Calculated properties

## rhombohedral In₃GaSbAs₃ (space group R3m)
PET-OMat-S (machine-learned potential) results
E_form: -0.22 eV atom⁻¹